Computed values

Compound; Symmetry; Functional; Remark; Transverse sound velocity v_t of the polycrystalline aggregate [km/s]; Θ_D (elastic) [K]
KIBr; C2/m; MACE-MPA-0 (machine-learned potential); -; 0.948; 87.51
Ca4ZnCu5Al2; Amm2; r²SCAN; -; 2.892; 362.9
Mn2Fe10Pt2CoNi; Imm2; PET-OMat-S (machine-learned potential); -; 2.630; 377.1
Nb4Ni3PtSi8; I-42m; PET-OMat-S (machine-learned potential); -; 3.374; 460.9
MoWPt4Si6; Pm; MACE-MPA-0 (machine-learned potential); -; 2.776; 377.1
TaMoRuCoRh4; Amm2; MACE-MPA-0 (machine-learned potential); -; 3.252; 446.9
TaNbVW9; Imm2; r²SCAN; -; 2.706; 357.8
CaPdPtAu4; I-4m2; r²SCAN; -; 1.597; 202.8
TiNbMoAl2; P-1; PET-OMAD-S (machine-learned potential); -; 3.251; 430.6
Nb4VRu; Cmmm; PET-OMAD-S (machine-learned potential); -; 2.471; 328.6
Hg2Al5In3Sb8Te2; Pm; PET-OMAD-S (machine-learned potential); -; 1.968; 206.6
AgCuGa2TeSe3; P1; GGA-PBEsol; -; 2.004; 231.5
Ba2Sr2SeTe3; Cmmm; PET-OMAD-S (machine-learned potential); -; 1.956; 193.6
Ga4AlP4As; I-4m2; GGA-PBEsol; -; 3.490; 420.3
MgHgZnCdS4; Cm; PET-OMat-S (machine-learned potential); -; 2.128; 246.7
FeRuZn6; Cmcm; PET-OMat-S (machine-learned potential); not the ground state; 2.630; 364.6
In8Ge2Sb4SeS; Amm2; PET-OMat-S (machine-learned potential); -; 1.875; 193.8
CaTa2NbO8; Cm; MACE-MPA-0 (machine-learned potential); -; 2.295; 314.1
Y3Sc3AsS5; Cm; PET-MAD-S 1.6 (machine-learned potential); -; 3.359; 410.1
MgNi2Pd2Ag4; Immm; EAM (force field); -; 1.966; 262.0
YLu3Si4; Cm; PET-MAD-S 1.6 (machine-learned potential); -; 2.924; 353.1
Tl5F3Br2; C2/m; r²SCAN; -; 0.685; 75.08
Mg2Cd2HgS5; Cm; GGA-PBEsol; -; 1.979; 230.5
Pt4MgGa5; Cm; PET-OMat-S (machine-learned potential); -; 1.936; 251.2